{"formula": "Al2AsCuS2", "sg": "I-4m2", "case": "in the CuAl2AsSe2 lattice", "xc": "evGW0@r2SCAN", "calculated band gap [eV]": 1.5}